| compound | symmetry | case | method | remark | result |
|---|---|---|---|---|---|
| a-SiO2 with a surface OH coverage of 4.1 per nm² | - | reaction PhPO3H2 → C6H6O3P* + H* (by O-H scission, opening one of the surface's Si-O bonds; PhPO3H2 = phenylphosphonic acid), supercell area 1.45 nm², p_gas = 10 Pa | transition-state theory on r²SCAN+rVV10 | this method missed its lab check on sticking probabilities; one patch of a glass that a learned potential made; the slab has a lower form; with estimated vibrations | log₁₀ of the Arrhenius prefactor for the surface reaction starting from the adsorbed state, in s⁻¹, at 250 °C 12.4; log10(k/s⁻¹) from the adsorbed state at 250 °C 1.1 |
| HfLa3Sb5 | P63/mcm, no. 193 | r2SCAN-optimized geometry | PBEsol + Boltzmann transport with a constant mean free path | not checked against measurements; without dispersion, so weakly bound layers or chains may lie too far apart | transverse ordinary magnetoresistance Δρ/ρ_0 (three-axis mean, B × mean free path = 100 T·nm) 3.0 %; transverse ordinary magnetoresistance Δρ/ρ_0 (three-axis mean, B × mean free path = 1000 T·nm) 42 %; longitudinal orbital magnetoresistance Δρ/ρ at Bℓ = 100 T nm, averaged over three axes 2.1 %; longitudinal orbital magnetoresistance Δρ/ρ at Bℓ = 1000 T nm, averaged over three axes 22 % |
| bare Ru(0001) | - | reaction [C2F3O2]* + HfCl4 → Cl* + [C2F3O2]HfCl3* at a full inhibitor layer of CF3COOH (bound by CF3COOH → C2O2F3* + ½ H2; 6.3 per nm²), less one molecule per cell,, 1.57 nm² cell | r²SCAN+rVV10 | not checked against measurements; the top may be a constrained point on the way into the layer | energy of the transition state with respect to the separated reactants 0.83 eV |
| clean (111) surface of copper | - | band of the symmetric C-H stretch of CH2 bonded to C and S (one mode per cell) at the reacting site after the step EtSH → SEt* + H* (EtSH dissociates at a bond to H), cell area 0.9 nm² | rev-vdW-DF2 | the product may have lower forms | mean length of the bonds involved in the stretch 1.104 angstrom |
| dissociation step SiBr2CH3(a) → CH3(a) + SiBr2(a) on the Si-terminated C49-TiSi2(021) slab (bulk cell with a < c < b) | - | - | harmonic transition-state theory on RPBE//rev-vdW-DF2 | a lower path, on which other bonds change too, may exist | log10(k_f/s⁻¹) at 200 °C -5.2; log10(k_f/s⁻¹) at 300 °C -2.1; log10(k_f/s⁻¹) at 400 °C 0.1; log10 k_b (s⁻¹ per site, unit coverages) at 300 °C -3.8 |
| ceria (CeO2) | - | Ti_Ce center | DD-RSH-CAM | less sure for a partly filled d or f shell; r2SCAN misplaces the host's 4f levels; this method missed its lab check | (4+/3+) transition level above the valence band 0.96 eV; (4+/3+) transition level below the conduction band 4.18 eV; (3+/2+) triple donor level above the valence band 1.67 eV; (3+/2+) triple donor level below the conduction band 3.47 eV; (2+/0) transition level above the valence band 1.89 eV; (2+/0) transition level below the conduction band 3.24 eV |
| the gas-phase reaction NBr → N + Br | - | - | ωB97M-V//PBE0-D3(BJ) | not checked against measurements | bond dissociation enthalpy at 298 K 206.4 kJ/mol; Δ_rG (298 K, 1 bar) 179 kJ/mol; Δ_rG (500 K, 1 bar) 159 kJ/mol; Δ_rG (700 K, 1 bar) 140 kJ/mol |
| clean (110) surface of NiAl | - | W atom (bonded to 6 C) of intact adsorbed W(CO)6, adsorbed at an areal density of 1.08/nm² | r²SCAN on r²SCAN+rVV10 geometries | at best metastable, as a reacted form is lower | ground-state Bader charge of W 1.50 e; Bader charge of W with the core hole (hole charge included) 1.19 e; gain in QTAIM electron population of the adsorbate due to the core hole (exaggerates the charge transfer) 0.93 |
| Ni2HfSi2 | I4/mmm, no. 139 | - | r²SCAN + spin-orbit coupling + Boltzmann transport | the same calculation in r2SCAN missed its lab check | λ_a at 295 K, electron mean free path from (ρλ)_a/ρ_ph,a 7.65 nm; electron mean free path in the c direction at 295 K, as the ρλ product over the electron-phonon resistivity 8.57 nm; a-axis electron mean free path at 295 K (current-weighted average) 8.59 nm; c-axis electron mean free path at 295 K (current-weighted average) 9.38 nm |
| SiI4/t-WSi2(112) (Si-terminated) | - | - | r²SCAN+rVV10//rev-vdW-DF2 | the same calculation in rev-vdW-DF2 missed its lab check; a pose with a barely broken bond is lower; some starts fell apart, so it may be short-lived | adsorption energy ΔE_ads (exothermic negative) -0.79 eV; formation energy E_f with respect to gaseous HI, SiH4 and H2 -3.54 eV |
| rutile SnO2 | P42/mnm, no. 136 | C_O center, charge +4, atom: Sn with 5 O at 1.99 to 2.36 Å and 1 C at 2.35 Å, 2.1 Å from the defect | r²SCAN ΔSCF | such values missed their lab check, which had only other elements; metastable, as the same atoms form a lower defect; a lower, rearranged state exists | binding-energy shift of the Sn 3d photoemission peak from its position in the defect-free material 1.48 eV; initial-state component of the tin 3d XPS chemical shift, referenced to the defect-free host 1.73 eV; final-state term of the Sn 3d CLS (referenced to the defect-free bulk) -0.25 eV |
| wurtzite-type AlN with zinc substituted on 4.17% and tantalum on 2.08% of the cation sites | - | cell and ions relaxed to zero stress, one Al45Zn2TaN48 SQS cell, single ferroelectric domain | r²SCAN+rVV10 | not checked against measurements | piezoelectric tensor element e33 1.56 C/m2; piezoelectric tensor element e31 -0.59 C/m2; piezoelectric tensor element e15 -0.31 C/m2; effective piezoelectric stress coefficient e31,f of a clamped film -1.07 C/m2 |
| β-Si3N4(0001) surface with 6.0 NH2 and 6.0 NH groups per nm² | - | C atom (bonded to 3 H and B; one of 3 alike) of intact adsorbed BMe3, adsorbed at an areal density of 0.67/nm² | r²SCAN ΔSCF on r²SCAN+rVV10 geometries | not checked against measurements | core-level C 1s binding-energy shift (relative to C bonded to 3 H and B in gaseous BMe3) -2.84 eV; initial-state part of the C 1s shift (relative to C bonded to 3 H and B in gaseous BMe3) -1.60 eV; final-state (screening) part of the C 1s shift (relative to C bonded to 3 H and B in gaseous BMe3) -1.24 eV |
| the reaction SiH3N(CH3)2* → N(CH3)2* + SiH3* on Si-terminated CoSi2(111) | - | - | rev-vdW-DF2 | not checked against measurements | reaction energy for separately adsorbed reactants and products -0.55 eV |
| isolated system of one neutral rhenium atom and one neutral mercury atom | - | in the lowest electronic state located | scalar-relativistic r²SCAN | - | highest occupied molecular orbital (HOMO) energy at r = 0.45 Å -3.40 eV; highest occupied molecular orbital (HOMO) energy at r = 0.5 Å -3.87 eV; highest occupied molecular orbital (HOMO) energy at r = 0.6 Å -4.37 eV; highest occupied molecular orbital (HOMO) energy at r = 0.7 Å -4.92 eV; highest occupied molecular orbital (HOMO) energy at r = 0.8 Å -4.77 eV; highest occupied molecular orbital (HOMO) energy at r = 0.9 Å -4.78 eV |
| wurtzite GaN | - | Ru_Ga center, spin state with total moment 1 μB for defect charge 0 and 2 μB for defect charge -1, metastable form of the defect at charge -1 | DD-r²SCAN | a lower electronic state was found; such values missed their lab check | vertical absorption energy for exciting an electron from the defect at charge -1 to the conduction band 1.15 eV; E_em^vert (h⁺ capture, initial q = -1) 2.54 eV |
| HfO2/SiO2 gate stack on Si(001) | - | Si atom (bonded to 4 O at 1.60 to 1.65 Å; 2.5 Å into the amorphous SiO2 from the Si/SiO2 interface at the channel's lower face) in a stack | HSE | one small model of the interface | q_IAO(Si) in the ground state 1.80 e |
| non-crystalline In–Ga–Zn oxide with [In]:[Ga]:[Zn] = 2:2:1 | - | Ga atom (bonded to 4 O; 2.60 Å from the defect) at interstitial H (charge -1; as H on metal; nearest metals In at 1.7 Å, Ga at 2.5 Å, Ga at 2.6 Å, Zn at 3.2 Å and Ga at 3.3 Å) | HSE06 on r²SCAN geometries | such values missed their lab check; a learned potential made the glass; usually not the lowest form at this charge; includes a lasting rearrangement of the glass | gallium-71 quadrupolar coupling C_Q 17.7 MHz |
| non-crystalline In–Ga–Zn oxide with [In]:[Ga]:[Zn] = 2:1:2 | - | In atom (bonded to 5 O; 3.24 Å from the defect) at an O vacancy (charge 0; the missing O was bonded to 1 In, 1 Ga and 1 Zn; nearest metals Zn at 1.7 Å, In at 1.8 Å, Ga at 2.4 Å, Zn at 2.9 Å and In at 3.2 Å) | HSE06 on r²SCAN geometries | such values missed their lab check, which had only other elements; a learned potential made the glass; the sign means little, as η is near 1 | ¹¹⁵In NMR quadrupolar coupling parameter C_Q 167 MHz |
| the reaction AlH(CH3)2Br* → Al(CH3)2Br* + H* on Al-terminated Al3Ti(110) | - | - | harmonic transition-state theory on optB88-vdW//rev-vdW-DF2 | the same calculation in rev-vdW-DF2 missed its lab check on barriers | log10(k_f/s⁻¹) at 200 °C 12.0; log10(k_f/s⁻¹) at 300 °C 12.1; log10(k_f/s⁻¹) at 400 °C 12.2 |
| clean (110) surface of RuAl | - | C atom (bonded to 3 H and N; one of 6 alike) of intact adsorbed Sn(NMe2)4, adsorbed at an areal density of 1.00/nm² | r²SCAN+rVV10 | partly dissociated, with a bond stretched by over 18%; at best metastable, as a reacted form is lower | distance from C to its nearest bonded H neighbour 1.10 angstrom; longest C-H bond distance 1.11 angstrom; d(C–N) 1.44 angstrom; Δz above the uppermost heavy atom of the adsorbate-free surface 3.3 angstrom |
| the gas-phase reaction WOBr4 → WOBr3 + Br | - | - | a collision-limit estimate on PBE0-D3(BJ) | not checked against measurements | upper limit of log10 k∞ (k∞ in s⁻¹) at 200 °C -5.2; upper limit of log10 k∞ (k∞ in s⁻¹) at 300 °C -1.2; upper limit of log10 k∞ (k∞ in s⁻¹) at 400 °C 1.6 |
| O_i in a-In-Zn-O (In:Zn = 1:5) | - | charge 0, as a peroxide ion, with O bonded to Zn at 1.99 Å, In at 2.21 Å, and O bonded to Zn at 2.03 Å, In at 2.20 Å, In at 2.47 Å | r²SCAN | a learned potential made the glass | O–O bond length 1.485 angstrom; ω_max of the defect (harmonic, host fixed) 867 1/cm; average net Bader charge on that O -0.71 e |
| Dy2O3 | Ia-3 | Ca on Dy's site, on the 8a site with 6 O neighbours at a mean 2.28 Å | DD-RSH-CAM | a lower state may be missing; the host's gap may be too wide; this method missed its lab check; 4f levels left out | (0/-) acceptor level above the valence band 1.73 eV; (0/-) acceptor level below the conduction band 5.00 eV |